DFT results

Crystal & Space group & Functional & Result \\
\hline
hexagonal Sc$_{4}$As$_{3}$Te & P6$_{3}$/mmc & DFT (r2SCAN) & occupation n_5s per Te atom 1.7; occupied Te 5s band center relative to the Fermi level -12.41 eV; occupation n_5p per Te atom 4.7; occupied Te 5p band center relative to the Fermi level -4.05 eV \\
Rb2K2PuO6 & C2/m & r2SCAN+SOC & spin splitting of the valence band 0.00 meV; valence-band spin-splitting constant 0.00 eV Å; SOC-induced conduction-band spin splitting 0.00 meV; spin-splitting parameter α of the conduction band 0.00 eV Å \\
IrZrLi4O6 & C2 & hybrid DFT (HSE06) & magnitude of the largest Ir magnetic moment within atomic spheres 0.52 μB \\
monoclinic AgZrSi$_{2}$O$_{7}$ & C2 & DFT (r2SCAN) & electron mass 5° off the [101] direction 3.5 m0; conduction-band effective mass at 21° from the c axis 13 m0 \\
tetragonal Y$_{2}$HfPt$_{9}$ & P4/mmm & DFT (r2SCAN) & electronic DOS at the Fermi energy 0.52 per eV per atom \\
hexagonal Y$_{4}$C$_{2}$TeSe & P-6m2 & DFT (r2SCAN) & bulk modulus 97 GPa \\
tetragonal MgNi$_{15}$Sn$_{4}$ & P4/mmm & DFT (r2SCAN) & computed E$_{g}$ 0.00 eV \\
CaAgVO4 & Pnma & r2SCAN+SOC & r²SCAN bandgap including SOC 2.49 eV \\